First-principles data

amorphous SiO₂ with 1.4 free OH per nm², reaction Si(CF3COO)2* + CF3COOH(g) → Si(CF3COO)3* + H* (on O) at a top Si atom (originally bonded to 4 O), surface unit cell of 1.45 nm² | ωB97M-V//r²SCAN+rVV10 (remark: not checked against measurements; a state may be metastable; another Si also takes a fifth neighbour, which the equation doesn't show; one patch of a glass that a learned potential made; the site is in a strained three-membered ring; the surface is metastable, as it has a lower form) | ligand uptake energy (negative = exothermic): -0.36 eV
surface-hydroxylated m-HfO₂(001) (7.6 OH_br/nm²), C atom (bonded to 3 F and C; C-F 1.33 to 1.37 Å, C-C 1.53 Å) of intact adsorbed hexafluoroacetylacetone (enol), at a coverage of 0.95/nm² | r²SCAN on r²SCAN+rVV10 geometries (remark: at best metastable, as a reacted form is lower) | Bader effective charge of carbon in the ground state: 1.80 e | atoms-in-molecules (AIM) charge on C with the core vacancy present and its charge counted: 0.87 e | adsorbate Bader electron gain in the core-hole state (overstates charge transfer): 0.15